DFT results

transition-state theory on HSE06-D3(BJ)//r²SCAN+rVV10 run on OH-terminated amorphous SiO2 (4.1 OH nm⁻²), reaction O-[C3H9Si]* + ZnEt2 → O-ZnEt* + [C3H9Si]Et (ZnEt2 = diethylzinc) at a full inhibitor layer of (dimethylamino)trimethylsilane (bound by SiMe3(NMe2) + H* → SiC3H9* + C2H7N; 2.8 per nm²), 1.45 nm² cell, gas at 10 Pa (remark: not checked against measurements; one patch of a glass that a learned potential made; the slab has a lower form; with estimated vibrations) finished: log10 k_fwd (k_fwd in s⁻¹, adsorbed reactant) at 250 °C = -8.5
transition-state theory on ωB97M-V//r²SCAN+rVV10 run on amorphous Si3N4 with 4.3 NH2 and 4.3 NH per nm², reaction N-H* + HfCp2Cl2 → N-Hf(C5H5)Cl2* + CpH (HfCp2Cl2 = dichlorobis(cyclopentadienyl)hafnium), 1.16 nm² cell, gas at 10 Pa (remark: r2SCAN+rVV10 missed its lab check on sticking probabilities; a higher saddle may lie on the way; its edge-sharing tetrahedra may be unusually reactive; one patch of a glass that a learned potential made; the adsorbed and transition states count from slightly different forms of the surface; the slab has a lower form; with estimated vibrations) finished: log10 k_fwd (k_fwd in s⁻¹, adsorbed reactant) at 250 °C = -7.5